| Compound | System | Method | Remark | Energy change per unit area [meV/Å²] | Change in electrostatic potential difference (top vacuum minus bottom vacuum) [V] | Change in the conduction band offset (GaSe-type AlS's edge minus the polar layer's) [eV] | Change in the mean electrostatic potential at GaSe-type AlS's atoms relative to the polar layer's [V] |
|---|---|---|---|---|---|---|---|
| AlS monolayer with the GaSe structure on polar monolayer Ga2S3 with the α-In2Se3 structure | 1×1 on 1×1 cells, the polar layer strained to fit, as the polar layer's dipole switches from away from GaSe-type AlS to toward it | r²SCAN+rVV10 | not checked against measurements | 0.47 | 3.204 | -1.632 | 1.583 |